Computed values

Compound; Space group; System; Method; Work function [eV]
tetragonal CuSn4; #125; (100)-oriented surface, 9.4 Å thick film; DFT-HSE06; 4.35
orthorhombic SrLa5Au6; #65; (010)-oriented surface, 7.9 Å thick film; HISS; 2.88
tetragonal BaPd2InGe; #129; (100)-oriented surface, 9.0 Å thick film; DFT (LDA); 3.21
rhombohedral CoCu2Al4; #166; (11-20)-oriented surface, 6.9 Å thick film; r2SCAN+rVV10; 4.44